Computed values

| crystal | space group | case | method | remark | result |
|---|---|---|---|---|---|
| YZrAs | P4/nmm, #129 | - | DFT-HSE06 | - | DOS within ~0.4 eV of E_F 0.610 states/eV per atom |
| Sr2Ga3 | Fdd2, #43 | substitutional Sn impurity at the Ga site (Sn_Ga) (10-fold site), 1 in 18 | DFT-PBEsol | - | DOS within ~0.4 eV of E_F 0.514 states/eV per atom |
| PbSnSTe(110) slab | P21/m, #11 | 11.0 Å film | r2SCAN+rVV10 | doubtful: it includes the strain energy of another functional's geometry | specific surface energy 0.34 J/m2 |
| UMoC2 | Pnma, #62 | - | SG4 | - | DOS within ~0.4 eV of E_F 0.960 states/eV per atom |
| ZrRuCoGa | F-43m, #216 | - | DFT-HSE06 | doubtful | calculated smallest valence-to-conduction band gap at the same k-point 0.336 eV |
| Ca4MgGa3 | P4/mmm, #123 | neutral Ga vacancy (V_Ga) (site 2 of 3), 32-atom cell, from the pure elements | DFT-HSE06 | doubtful: it includes the strain energy of another functional's geometry | formation energy E_f 1.59 eV |
| Rb2SbF5 | Cmcm | - | DFT (LDA) | - | calculated E_g 4.70 eV |
| BaPt4In | F-43m, #216 | neutral Pt vacancy (V_Pt), 24-atom cell, from the pure elements | DFT-r2SCAN | - | formation energy E_f 1.42 eV |
| Zr6B3N2 | C2/m | - | MS-B86bl | doubtful: it includes the strain energy of another functional's geometry | enthalpy of formation -0.94 eV/atom |
| Zr2TiIr2In3(010) slab | Amm2, #38 | 6.4 Å film | DFT-PBEsol | - | DOS within ~0.2 eV of E_F 0.883 states/eV per atom |
| GaNbO4(010) slab | Pnc2, #30 | 4.7 Å film | DFT-r2SCAN | - | electron affinity 5.01 eV |
| Rh4NiZnIn2 | P4/mmm, #123 | - | r2SCAN+rVV10 | - | DOS within ~0.4 eV of E_F 0.515 states/eV per atom; spin polarization around the Fermi energy -51.52 %; largest local magnetic moment (spin contribution) 1.145 μB |